Simulation summary

| Formula | Symmetry | Method | Formation enthalpy [eV atom⁻¹] |
|---|---|---|---|
| IrPt4Al5 | P4/m | PET-MAD-S 1.6 (machine-learned potential) | -1.00 |
| Ta-W compound TaW4 | I4/m | DFT-PBEsol | -0.08 |
| Nb2WTiC4 (niobium tungsten titanium carbide) | P3m1 | DFT-PBEsol | -0.21 |
| In3GaAs3Sb | Cm | DFT (r2SCAN) | -0.36 |